Formula  Case  Method  on-site IFC of Re (softest axis) [eV/Å²]  on-site IFC of Re (intermediate axis) [eV/Å²]  on-site IFC of Re (stiffest axis) [eV/Å²]
4H-SiC  rhenium on the silicon site, 4H phase, h site of the Si sublattice, +1 charge state, spin moment 2 μB  DFT (r2SCAN)  29.3  29.4  29.4